We ran r²SCAN on B4N2PAs (space group Cm, No. 8) (with the lattice vectors of B4N2PSb) and found that its average nearest-neighbour interatomic distance is 1.604 Å and its mean As-site bond distance (CN = 3) is 2.127 Å.
When indium gallium nitride (InGaN2) (space group P-3m1, No. 164) (with the lattice vectors of InAlN2) is calculated with GGA-PBEsol, the average nearest-neighbour interatomic distance is 2.058 Å and the mean Ga-site bond distance (CN = 5) is 2.093 Å.
We ran r2SCAN+D3(BJ) on SiF4 (space group C2/c, No. 15) (with the lattice vectors of GeF4) and found that its average nearest-neighbour interatomic distance is 1.561 Å and its mean Si-site bond distance (CN = 4) is 1.561 Å.
When AlGa2N2P (space group P6_3mc, No. 186) (uniaxial [1-100] strain of -4.5%, laterally clamped) is calculated with r2SCAN+rVV10, the average nearest-neighbour interatomic distance is 1.964 Å, the min. Ga–1NN distance is 1.933 Å and the longest Ga–neighbour distance in the first coordination sphere is 2.011 Å.
We ran r²SCAN on the Sc-Ni-Ga compound ScNiGa (space group P-62m, No. 189) (uniaxial [1-100] strain of +3%, laterally clamped) and found that its average nearest-neighbour interatomic distance is 2.574 Å, its min. Ga–1NN distance is 2.465 Å and its longest Ga–neighbour distance in the first coordination sphere is 3.133 Å.
When C (space group R-3m, No. 166) (uniaxial [0001] strain of +1%, laterally clamped) is calculated with r2SCAN+rVV10, the average nearest-neighbour interatomic distance is 1.418 Å, the min. C–1NN distance is 1.418 Å and the longest C–neighbour distance in the first coordination sphere is 1.418 Å.
When Al4CdP4Te (space group R3m, No. 160) (with the lattice vectors of CdAl4P4Se) is calculated with HSE, the average nearest-neighbour interatomic distance is 2.381 Å and the mean Te-site bond distance (CN = 4) is 2.687 Å.
We ran r2SCAN+D3(BJ) on titanium vanadium lead sulfide (TiVPb2S8) (space group P-3m1, No. 164) (with the lattice vectors of TiVSn2S8) and found that its average nearest-neighbour interatomic distance is 2.518 Å and its mean Pb-site bond distance (CN = 6) is 2.607 Å.
When the V-Cr-Mn compound V2CrMn3 (space group R-3m, No. 166) (with the lattice vectors of Mo2CrMn3) is calculated with GGA-PBEsol, the average nearest-neighbour interatomic distance is 2.464 Å and the mean V-site bond distance (CN = 16) is 2.780 Å.
We ran r²SCAN on CoAuCu3In (space group P3m1) (on the lattice of PdAuCu3In) and found that its average nearest-neighbour interatomic distance is 2.596 Å and its mean Co-site bond distance (CN = 14) is 2.829 Å.
We ran r²SCAN on gold silver antimonide (Au5AgSb) (space group P4/mmm, No. 123) (-4.5% (100) biaxial strain, out-of-plane dimension fixed) and found that its average nearest-neighbour interatomic distance is 2.770 Å, its min. Sb–1NN distance is 2.743 Å and its longest Sb–neighbour distance in the first coordination sphere is 2.765 Å.
When WO2 (space group Pbcn) (on the lattice of TiO2) is calculated with r²SCAN, the average nearest-neighbour interatomic distance is 1.964 Å and the mean W-site bond distance (CN = 6) is 1.994 Å.
When Cd4SeTeS2 (space group Amm2) (+1.6% biaxial strain in the (100) plane, other dimensions held) is calculated with r²SCAN, the average nearest-neighbour interatomic distance is 2.636 Å, the min. Se–1NN distance is 2.693 Å and the longest Se–neighbour distance in the first coordination sphere is 2.704 Å.
When In12C2P3N (space group P1, No. 1) (+2.4% (001) biaxial strain, out-of-plane dimension fixed) is calculated with r²SCAN, the average nearest-neighbour interatomic distance is 2.477 Å, the min. N–1NN distance is 2.372 Å and the longest N–neighbour distance in the first coordination sphere is 2.510 Å.
We ran r2SCAN+D3(BJ) on indium selenide (In2Se3) (space group R-3m, No. 166) (with the lattice vectors of In2S3) and found that its average nearest-neighbour interatomic distance is 2.644 Å and its average first-shell bond length around the Se site is 2.722 Å.
When tantalum niobium carbide (TaNb5C6) (space group R32, No. 155) (-1.5% (0001) biaxial strain, out-of-plane dimension fixed) is calculated with r²SCAN, the average nearest-neighbour interatomic distance is 2.101 Å, the min. C–1NN distance is 2.097 Å and the longest C–neighbour distance in the first coordination sphere is 2.227 Å.
When lead cadmium tin sulfide (PbCdSn2S4) (space group Imma, No. 74) (with the lattice vectors of PbCdSn2Se4) is calculated with r²SCAN, the average nearest-neighbour interatomic distance is 2.957 Å and the mean S-site bond distance (CN = 6) is 2.993 Å.
When W (space group Fd-3m) (+2.25% biaxial strain in the (001) plane, other dimensions held) is calculated with r²SCAN, the average nearest-neighbour interatomic distance is 2.776 Å, the min. W–1NN distance is 2.631 Å and the longest W–neighbour distance in the first coordination sphere is 3.235 Å.
We ran r²SCAN on Si2GeC3 (space group Cm, No. 8) (+1.6% (100) biaxial strain, out-of-plane dimension fixed) and found that its average nearest-neighbour interatomic distance is 1.910 Å, its min. Ge–1NN distance is 1.957 Å and its longest Ge–neighbour distance in the first coordination sphere is 1.991 Å.
We ran HSE on cesium thallium gold iodide (CsTlAu2I4) (space group I222, No. 23) (with the lattice vectors of RbTlAu2I4) and found that its average nearest-neighbour interatomic distance is 2.845 Å and its mean Cs-site bond distance (CN = 8) is 3.908 Å.
We ran HSE on SnB2VO6 (space group R-3, No. 148) (uniaxial [0001] strain of -2.4%, laterally clamped) and found that its average nearest-neighbour interatomic distance is 1.538 Å, its min. V–1NN distance is 1.917 Å and its longest V–neighbour distance in the first coordination sphere is 1.917 Å.
When titanium mercury sulfide (TiHgS2) (space group R-3m, No. 166) (with the lattice vectors of ZrHgS2) is calculated with r²SCAN, the average nearest-neighbour interatomic distance is 2.782 Å and the mean Ti-site bond distance (CN = 6) is 2.489 Å.
We ran rev-vdW-DF2 on 1T-VTe2 (space group P-3m1, No. 164) (+3% (0001) biaxial strain, out-of-plane dimension fixed) and found that its average nearest-neighbour interatomic distance is 2.720 Å, its min. Te–1NN distance is 2.720 Å and its longest Te–neighbour distance in the first coordination sphere is 2.720 Å.
When the Al-Au-Zn compound Al2AuZn3 (space group R-3m, No. 166) (with the lattice vectors of Mg2AuZn3) is calculated with r²SCAN, the average nearest-neighbour interatomic distance is 2.725 Å and the mean Al-site bond distance (CN = 16) is 3.081 Å.
We ran r²SCAN on Ti2SiCrC4 (space group P3m1) (on the lattice of Ti2SiMoC4) and found that its average nearest-neighbour interatomic distance is 1.972 Å and its mean Cr-site bond distance (CN = 4) is 1.962 Å.
We ran r²SCAN on Pb3CdSnTe5 (space group R3m) (+1.6% biaxial strain in the (0001) plane, other dimensions held) and found that its average nearest-neighbour interatomic distance is 3.215 Å, its min. Cd–1NN distance is 3.123 Å and its longest Cd–neighbour distance in the first coordination sphere is 3.129 Å.
We ran r2SCAN+D3(BJ) on InSiTe3 (space group P-31m, No. 162) (+4.5% [11-20]/[1-100] shear strain) and found that its average nearest-neighbour interatomic distance is 2.559 Å, its min. Si–1NN distance is 2.308 Å and its longest Si–neighbour distance in the first coordination sphere is 2.520 Å.
We ran GGA-PBEsol on the Co-Cu compound Co9Cu5 (space group Amm2, No. 38) (+3.6% (001) biaxial strain, out-of-plane dimension fixed) and found that its average nearest-neighbour interatomic distance is 2.488 Å, its min. Cu–1NN distance is 2.491 Å and its longest Cu–neighbour distance in the first coordination sphere is 2.584 Å.
When SnGeSi4N8 (space group Pm, No. 6) (uniaxial [100] strain of +1%, laterally clamped) is calculated with r²SCAN, the average nearest-neighbour interatomic distance is 1.763 Å, the min. Sn–1NN distance is 1.942 Å and the longest Sn–neighbour distance in the first coordination sphere is 2.022 Å.
When Al3B3N4As2 (space group P3m1, No. 156) (with the lattice vectors of Al3B3N4P2) is calculated with r2SCAN+rVV10, the average nearest-neighbour interatomic distance is 1.748 Å and the average first-shell bond length around the As site is 1.948 Å.
When the Y-Sc-Pt-Ag compound Y3ScPt4Ag4 (space group Cm, No. 8) (uniaxial [100] strain of +3.6%, laterally clamped) is calculated with r²SCAN, the average nearest-neighbour interatomic distance is 2.821 Å, the min. Y–1NN distance is 2.863 Å and the longest Y–neighbour distance in the first coordination sphere is 3.314 Å.
We ran r²SCAN on zirconium tantalum nickel germanide (ZrTaNi2Ge4) (space group P4mm, No. 99) (+1.2% [001]/[100] shear strain) and found that its average nearest-neighbour interatomic distance is 2.525 Å, its min. Ge–1NN distance is 2.348 Å and its longest Ge–neighbour distance in the first coordination sphere is 2.882 Å.